DFT results

Formula	Space group	Case	Theory	Remark	Result	experimental value
tetragonal CaAgTe₂	P4/mmm	-	TPSS	-	formation energy per atom -0.75 eV atom⁻¹	-
Ti2NbMn3	P4/mmm	-0.75% uniaxial strain along [001]	DFT (LDA)	-	near-Fermi-level density of states (DOS, window half-width ≈ 0.2 eV) 0.834 states/eV per atom; E_strained − E_unstrained 0.864 meV/atom; stress along the uniaxial loading direction (positive for tension) -2.630 GPa	-
monoclinic TaNbO₅	Pm	at a pressure of 2.5 GPa	HSE06@PBE	-	calculated Eg^dir 4.368 eV	-
trigonal BeS	P3̄m1	-	GLLB-SC	doubtful	hole effective mass mh* harmonically averaged over directions 0.689 m_0	-
rhombohedral Mo₆Co₇	R3̄m	at a pressure of 3 GPa	DFT-PBEsol	-	lattice parameter along the a axis 4.672 Å; lattice constant c 25.05 Å; D_calc 10.40 g/cc; mean nearest-neighbour (NN) spacing 2.437 Å; d_min(Co–first shell) 2.331 Å; first-shell Co bond distance (max.) 2.818 Å	Mo6Co7 (μ, R-3m) at ambient pressure: a = 4.762, c = 25.61 Å
tetragonal VTa₈	I4/mmm	-	DFT-PBEsol	-	bulk modulus K 205 GPa	-
orthorhombic FeB	Pnma	moments alternating up-down-up-down	PBEsol+SOC	-	total magnetic moment per atom 0.00 μ_B/atom	FeB (FeB type, Pnma): saturation moment per atom 0.56 μB (bulk magnetic measurements)
Ag6Si2O7	P2/c	+3% uniaxial strain along [010]	r²SCAN0	-	E_onset (α = 10 μm⁻¹) 3.719 eV; reflectance R at λ = 589 nm 12.48 %; n(589 nm) 2.093; imaginary part of the refractive index at 589 nm 0.000; n(193 nm) 2.112; imaginary part of the refractive index at 193 nm 0.689	-
Cd4SSe2Te	I-42m	-	SCAN0	-	calculated Eg^dir 2.376 eV	-
orthorhombic WMoIr₂Ru₄	Amm2	keeping the WMoIr₂Co₄ lattice	DFT-PBEsol	-	mean nearest-neighbour (NN) spacing 2.560 Å; avg. NN distance at the Ru site (12 neighbors) 2.593 Å	-
monoclinic C₁₀H₄N₂S₂	P2₁/c	+3% biaxial strain parallel to (010)	HSE06+D3(BJ)	-	average electron effective mass 2.47 m_0	-
tetragonal MgAg₂SnSe₄	I4̄2m	-0.75% biaxial strain parallel to (110)	TPSSh	-	calculated Eg^dir 0.864 eV	-